Computed values

CaO3 [Aea2, orthorhombic]; Hartree-Fock; mean atomic volume: 12.6 Å³ per atom
CuScAl4O8 [R3m]; LDA; mean atomic volume: 9.5 Å³ per atom
Al5P4As [I-4m2, tetragonal], -1.2% [100] uniaxial strain; r2SCAN; mean atomic volume: 20.8 Å³ per atom
full-Heusler MgPd2Sb; WC; mean atomic volume: 17.2 Å³ per atom
Fe2Al [I4/mmm, tetragonal]; HSE06 (remark: doubtful: it relaxed to a cell whose proportions differ from the given one's by over 8%); mean atomic volume: 13.0 Å³ per atom
TiMoSi2C4 [P3m1, trigonal], P = 4 GPa; PET-OMAD-S (machine-learned potential); mean atomic volume: 11.4 Å³ per atom
AlB2P2As [I-4m2, tetragonal], (100) biaxial strain, ε = +1.5%; r2SCAN; mean atomic volume: 15.5 Å³ per atom
MgBi2O6 [P-31m, trigonal]; PBEsol; mean atomic volume: 12.9 Å³ per atom